ωB97M-V//ωB97X-D3(BJ) run on gas-phase dissociative electron attachment e⁻ + AlMe(tBu) → Al(tBu) + CH3⁻ (remark: not checked against measurements) finished: thermochemical threshold at 0 K = 1.76 eV
r2SCAN-D4//ωB97X-D3(BJ) run on dissociative electron capture by gaseous IrO2Br2 to give IrOBr2 + O⁻ (remark: not checked against measurements) finished: thermochemical threshold at 0 K = 2.24 eV